First-principles data

formula & symmetry & system & functional & remark & result \\
\hline
pristine ($\bar{1}$11) facet of monoclinic-phase ZrO$_2$ & - & ordered monolayer of the carboxylic acid C12H24O3 (R-COOH → RCOO* + H*, R = 11-hydroxyundecyl, H* on a surface anion), 2.25 molecules per nm², 1 per cell & optB88-vdW on rev-vdW-DF2 geometries & this kind of calculation missed its lab check; such changes were mostly too negative & ΔΦ (vacuum level shift, no band bending) -1.99 eV \\
SiO$_2$(101) (α-cristobalite, 4.9 single silanols/nm²) & - & band of the bend of OH bonded to Al (mixed with the motion of the slab's own bonds; the lower in wavenumber of 2 such; one mode per cell) at the reacting site before the step Al-O-H* + HfCl4 → Al-O-HfCl3* + HCl (earlier: AlMe3 monomer binds at O-H and loses Me as CH4, then H2O replaces the grafted group's Me with OH, releasing CH4 (twice)), 1.6 nm² cell & PBEsol & not checked against measurements; less sure, as it couples to atoms that were held; rough, from few k-points & in-plane infrared intensity I$_x$ + I$_y$ per cell 100 km/mol \\
LaSi2 & I41/amd & interstitial C next to a vacancy of La & PBEsol & not checked against measurements & formation energy above that of the most favorable C site, at the La-rich extreme where the formation energy of a native defect falls to zero 3.72 eV; formation energy above that of the most favorable C site, at the Si-rich extreme where the formation energy of a native defect falls to zero 0.08 eV; formation energy relative to the most stable C site, at the midpoint of the chemical potential range 1.54 eV \\
gas-phase silylation Rh(EtCp)(cod) + SiH4 → Rh(SiH3)(cod) + EtCpH & - & EtCpH: 1-ethylcyclopentadiene, cod: 1,5-cyclooctadiene & ωB97X-D3(BJ) & - & r(Rh–Si) for the bond formed in the first product 2.33 Å; Mayer bond order of the new Rh-Si bond in the first product 0.93; Hirshfeld stockholder charge on the first product's rhodium atom 0.24 e; H-C distance (new bond, second product) 1.11 Å; MBO(H–C) for the new bond in the second product 0.92 \\